Simulation summary

interstitial chlorine near the interface between amorphous HfO$_2$ and the underlying amorphous InGaZn$_4$O$_7$, 3.2 Å into the amorphous InGaZn4O7 from interface 2, bonded to 3 Hf + 1 In + 1 Zn at charge +3, bonded to 2 Zn at charge -1; HISS (remark: one site in one model; not converged with the cell's size; the same calculation in HSE06 missed its lab check); (+1/-1) charge transition level above the a-InGaZn$_4$O$_7$ VBM 1.99 eV
ruthenium metal (space group P6$_3$/mmc), (0001) cleavage with Ge replacing Ru atoms at the fracture plane, Ge coverage 3.95 atoms nm⁻² or 1 per 4 primitive 1×1 cells, no net cell charge, cleavage through a 2.13 Å interlayer gap; PBEsol on rescaled r2SCAN geometries (remark: not checked against measurements; may be of another magnetic state); relaxed W$_{sep}$ (total for the two surfaces) 5.12 J/m²
bare, unpassivated NiSi(010) (space group No. 62, Pnma setting, b shortest), surface Si atom (bonded to 6 Ni, and to Hf of the adsorbate; 1.4 Å below the adsorbate-free surface's top heavy atom) beside reacted HfI4 (split into HfI2 (on Ni and Si), I (on Ni) and I (on Si)), adsorbed at an areal density of 0.89/nm²; r2SCAN+rVV10 (remark: the thin slab distorts; the surface is metastable, as it has a lower form; other products may be lower); distance from Si to its nearest bonded Ni neighbour 2.31 Å; maximum bond distance r$_{max}$(Si–Ni) 2.43 Å; surface–adsorbate Si–Hf bond length 2.94 Å
Ti2CN (space group I41/amd), Ga on Ti's site, an ordered alloy; r2SCAN (remark: not checked against measurements); solution energy of Ga relative to bulk Ga and bulk Ti 4.65 eV